Computed values

crystal  case  method  remark  result
an isolated pair of neutral Li and Ta atoms  lowest electronic state found, relative to the separate atoms  scalar-relativistic CCSD(T)  not checked against measurements; lacks spin-orbit coupling, which matters here  interatomic potential at 1.3 Å 7.995 eV; interatomic potential at 1.4 Å 5.415 eV; interatomic potential at 1.5 Å 3.788 eV; interatomic potential at 1.6 Å 2.729 eV; interatomic potential at 1.8 Å 1.167 eV; interatomic potential at 2 Å 0.004 eV
antipolar orthorhombic (Pbca) ZrO2 with Ge on 12.5% of the cation sites, with the dopants filling adjacent cation planes in turn, normal to the polar phase's a axis  stress-free, Zr28Ge4O64 cell  HSE06 on r²SCAN+rVV10 geometries  not checked against measurements  highest occupied state relative to that of the ferroelectric Pca2_1 phase (anion alignment) 0.20 eV; E$_{CBM}$ − E$_{CBM}$(polar Pca21 phase), aligned at the anions -0.23 eV